Simulation summary

| compound | symmetry | system | method | remark | result |
|---|---|---|---|---|---|
| cubic CuIn | Pm3̄m, cubic | at the lattice parameters of AgIn | PBEsol | - | density of states within about 0.2 eV of the Fermi energy 0.449 states/eV per atom; average Fermi velocity 11.02 10⁵ m/s |
| orthorhombic Pd₃Fe | Pmmn, orthorhombic | - | PBE | - | crystal density 10.61 g/cm^3; avg. NN distance r_NN 2.726 Å; lattice constant a 4.446 Å; cell length b 5.528 Å; lattice parameter c 4.777 Å; minimum nearest-neighbour distance for Pd 2.725 Å |
| hexagonal indium(II) telluride | P6₃/mmc, hexagonal | (0001) plane strained biaxially by -3.6%, remaining dimensions unchanged | PBE+D3 | without LO-TO splitting | highest Γ-point phonon frequency 217 1/cm |
| rhombohedral Ta₃W₂C₅ | R3̄m, rhombohedral | - | PBEsol | without LO-TO splitting | highest Γ-point phonon frequency 691 1/cm |